Computed values

Ni3Mn2Nb(PO4)6 (P1); r²SCAN+U; me*: 2.40 m₀
α-Dy2Si2O7; r2SCAN; me*: 0.57 m₀
RbNaCuBr4 (P-1, No. 2); r²SCAN+rVV10; me*: 2.30 m₀
Cd5(AsO4)3Cl (P63/m, No. 176); r2SCAN; me*: 0.29 m₀
RbSrMgBr5 (C2/c, No. 15); r²SCAN+rVV10; me*: 0.38 m₀
NaEuMnH6 (F-43m, No. 216); r2SCAN; me*: 1.50 m₀
AgZnInTe3 (Cm, No. 8); r²SCAN+rVV10; me*: 0.09 m₀
Cs2La2Te3S (P3m1, No. 156); r²SCAN+rVV10; me*: 0.64 m₀
BaPtV2O8 (P-3, No. 147); r2SCAN; me*: 4.10 m₀
In3AsSe3 (Cm, No. 8); r²SCAN+rVV10; me*: 0.11 m₀
Tl2ZrW3O12 (R-3m, No. 166); r2SCAN; me*: 1.50 m₀
CaMg30ZnO32 (P4/mmm); r2SCAN; me*: 0.38 m₀